Calculated properties

| crystal | case | functional | remark | net charge on the attacked C by Bader partitioning [e] | QTAIM charge of the other C of the double bond [e] | Bader charge on the Br atom of the molecule [e] | Bader effective charge of the H atom that undergoes transfer [e] |
|---|---|---|---|---|---|---|---|
| hydrogen-containing amorphous carbon (36 at.% H, cell formula C96H54) | reaction C=C + HBr → C(Br)-CH of one molecule with one C=C bond, at one 1.32 Å bond picked as typical, with the attacked C bonded to 3 C, and the double bond's other C to 3 C at angles of 116° and 126° to the bond, in the product | r2SCAN+rVV10 | the glass is a bond-switching model | -0.02 | -0.01 | -0.17 | 0.06 |